First-principles data

According to GGA-PBE, Ni3Pd (Fm-3m, no. 225) has a lattice constant a of 5.803 Å, a density of 9.601 g/cm³, a mean distance to the nearest neighbour of 2.513 Å, a shortest distance from Ni to its first shell of neighbours of 2.513 Å and a longest distance from Ni to its first shell of neighbours of 2.513 Å.